Computed values

otherwise H-covered Si(110), band of the Ge-H stretch of GeH bonded to Ge and two Si (one mode per cell) at the reacting site after the step SiH4(g) → SiH3* + H* (at two bonded surface atoms (bare Ge and bare Ge)), 1.3 nm² cell | rev-vdW-DF2 (remark: the product may have lower forms) | harm. freq. 1967 1/cm
a-SiO$_{2}$ (4.1 OH/nm²), band of the Si-O stretch of OH bonded to Si (mixed with the motion of the slab's own bonds; the lower in wavenumber of 2 such; one mode per cell) at the reacting site before the step O-H* + Si2Cl6 → O-Si(SiCl3)Cl2* + HCl (SiCl3 = trichlorosilyl), 1.5 nm² surface cell | rev-vdW-DF2 (remark: such values missed their lab check in r2SCAN+rVV10; one small patch, and a learned potential made the glass; less sure, as it couples to atoms that were held) | harm. freq. 897 1/cm
β-Si$_{3}$N$_{4}$(0001) surface terminated with 6.0 NH$_{2}$ and 6.0 NH per nm², band of the rock of NH2 bonded to two Si (one mode per cell) at the reacting site before the step N-MoF5* + N2H4 → N-MoF4(NHNH2)* + HF (earlier: MoF6 binds at N-H and loses F as HF; one surface proton had also moved), 1.5 nm² surface cell | rev-vdW-DF2 (remark: such values missed their lab check in r2SCAN+rVV10; less sure, as it couples to atoms that were held) | harm. freq. 770 1/cm
monoclinic HfO$_{2}$ (space group P2$_{1}$/c, No. 14), C-S pair (CO–SO), charge -2, at a 4-fold site of O and a 3-fold site of O, C1 symmetry, local vibrational mode: the only one | PBEsol at r²SCAN's lattice (remark: its lab check passed, but had no case like this; may lie within the host's longitudinal optical band) | harm. freq. 846 1/cm